Simulation summary

HfSr2S4 (space group Pbam, orthorhombic) by LDA -> effective mass of electrons 0.53 m₀
CoBa2PO6 (space group Fm-3m, cubic), ferromagnetic (111) sheets with alternating magnetization by TASK -> net magnetic moment μ 0.00 μB per atom
post-perovskite MgGeO3 (space group Cmcm), +1% biaxial strain in the (001) plane, other dimensions held by LAK -> effective mass of electrons 0.30 m₀
W2SnHfO10 (space group Cm, monoclinic), cell parameters taken from HfVW2O10 by evGW@r2SCAN -> theoretical band gap 2.32 eV